* CrAsTe (Pca21): DFT (LDA) (remark: doubtful) hole mass (harmonic mean over directions) 0.361 m_e
* RbKMn2F6 (I-42m): DFT-r2SCAN (remark: not the ground state; doubtful) hole mass (harmonic mean over directions) 1.168 m_e
* BaGe7As12 (R-3): DFT-PBEsol hole mass (harmonic mean over directions) 0.412 m_e
* In8Te2Se3S3 (Cm): MS1 hole mass (harmonic mean over directions) 0.266 m_e
* ordered GaP0.8As0.2 (I-4m2): AM05 hole mass (harmonic mean over directions) 0.186 m_e
* ordered Mg0.5Hg0.5Se (C2/c): DFT-r2SCAN hole mass (harmonic mean over directions) 0.575 m_e
* In2Al3PAs4 (Cm): r2SCAN+SOC hole mass (harmonic mean over directions) 0.224 m_e
* MgBeZn2Te4 (P3m1): DFT-PBEsol hole mass (harmonic mean over directions) 0.320 m_e, shear modulus (Hill average) 20.64 GPa, Young's modulus (Hill average) 54.07 GPa, elastic constant C11 76.24 GPa, elastic constant C12 33.53 GPa
* CsRbPdS2 (Imm2): DFT-PBEsol hole mass (harmonic mean over directions) 1.118 m_e, shear modulus (Hill average) 15.93 GPa, Young's modulus (Hill average) 41.49 GPa, Poisson's ratio (Hill average) 0.302, longitudinal speed of sound in a polycrystal 3.419 km/s
* Zn4SSe2Te (Amm2): PBEsol+D3(BJ) hole mass (harmonic mean over directions) 0.217 m_e
* Na4TaNb3Se6Te2 (Cm): DFT-PBEsol (remark: doubtful) hole mass (harmonic mean over directions) 0.766 m_e
* Li2SOH2 (Pmn21): DFT-r2SCAN hole mass (harmonic mean over directions) 0.929 m_e, energy of mixing from LiOH and LiSH in the Ama2 structure 28.73 meV/atom
* WMo2Se3Te3 (Cm), ultrathin sheet, 1L: r2SCAN+D3(BJ) hole mass (harmonic mean over directions) 0.569 m_e
* lanthanum orthoantimonate (I41/a): DFT-r2SCAN (remark: doubtful) hole mass (harmonic mean over directions) 4.016 m_e
* Sc2GaAlAs4 (Amm2): DFT-r2SCAN hole mass (harmonic mean over directions) 0.824 m_e, highest zone-centre vibration of the computed cell 331.9 cm⁻¹
* CaAg2SiSe4 (I222): DFT-r2SCAN hole mass (harmonic mean over directions) 0.334 m_e